First-principles data

## Ti4Ru3Cu3 (Pnma, no. 62)
r²SCAN results
E_form: -0.53 eV/atom